According to HSE06 ΔSCF on r2SCAN geometries, a metal with a share of the trapped electrons at interstitial H (charge -1; with two electrons trapped on metals) in amorphous multicomponent oxide with In, Ga and Zn cations in a mole ratio of 3:1:2 (remark: not checked against measurements; a learned potential made the glass; most sites may ionize in a larger cell; some sites aren't minima in HSE06; most sites include a lasting rearrangement of the glass; most sites are probably less stable than at charge +1) has a scatter (1σ) of the core-level In 3d binding-energy shift (over 34 sites where that is In) of 0.33 eV.
According to HSE06 ΔSCF on r2SCAN geometries, the metal atom (of those within 4 Å) whose 1s level changes most at interstitial H (charge +1) in amorphous In-Zn-O with In:Zn = 5:1 (remark: not checked against measurements; a learned potential made the glass; some sites include a lasting rearrangement of the glass) has a scatter (1σ) of the core-level In 3d binding-energy shift (over 21 sites where that is In) of 0.25 eV and a scatter (1σ) of the core-level Zn 2p binding-energy shift (over 7 sites where that is Zn) of 0.38 eV.
At the LAK ΔSCF on r2SCAN geometries level, the metal atom (of those within 4 Å) whose 1s level changes most at interstitial H (charge +1) in amorphous In$_2$O$_3$ (remark: not checked against measurements; a learned potential made the glass; some sites aren't minima in HSE06; some sites include a lasting rearrangement of the glass) shows a scatter (1σ) of the core-level In 3d binding-energy shift (over 29 sites where that is In) of 0.24 eV.
According to HSE06 ΔSCF on r2SCAN geometries, a metal with a share of the trapped electrons at an O vacancy holding one H (charge -1; with two electrons trapped on metals) in underdense amorphous InGaZnO$_4$ of density 4.75 g/cm³ (remark: not checked against measurements; a learned potential made the glass; most sites may ionize in a larger cell; some sites aren't minima in HSE06; some sites include a lasting rearrangement of the glass; most sites are probably less stable than at charge +1) has a scatter (1σ) of the core-level In 3d binding-energy shift (over 30 sites where that is In) of 0.46 eV.
At the r2SCAN ΔSCF level, a metal with a share of the trapped electrons at interstitial H (charge -1; with two electrons trapped on metals) in amorphous In-Ga-O with In:Ga = 3:1 (remark: not checked against measurements; a learned potential made the glass; most sites may ionize in a larger cell; some sites aren't minima in HSE06; most sites include a lasting rearrangement of the glass; most sites are probably less stable than at charge +1) shows a scatter (1σ) of the core-level In 3d binding-energy shift (over 48 sites where that is In) of 0.24 eV.
At the r2SCAN ΔSCF level, the nearest metal to an H on metal at an O vacancy holding two H (charge +2) in amorphous multicomponent oxide with In, Ga and Zn cations in a mole ratio of 5:1:3 (remark: not checked against measurements; a learned potential made the glass; some sites include a lasting rearrangement of the glass) shows a scatter (1σ) of the core-level In 3d binding-energy shift (over 5 sites where that is In) of 0.27 eV.